Computed values

Formula	System	Functional	Remark	O(film)–N(electrode) contacts per unit interface area [per nm²]	Closest O(film)···N(electrode) contact [Å]	Average contact length d_avg from oxygen in the film to nitrogen in the electrode [Å]	Hf(film)–N(electrode) contacts per unit interface area [per nm²]	Closest Hf(film)···N(electrode) contact [Å]	Average contact length d_avg from hafnium in the film to nitrogen in the electrode [Å]
a shorted capacitor of polar (Pca21) Hf0.5Zr0.5O2 (111) between N-ended MoN(0001) electrodes	6 cation planes thick, ordered alloy, NiAs-type MoN strained to fit the film, abrupt single-domain model, polarization counted from cubic fluorite, at the interface that the polarization points toward	r²SCAN+rVV10	not checked against measurements; the electrode is strained by up to 5.4%; an electrode reconstructed	4.4	1.35	1.36	4.4	2.26	2.30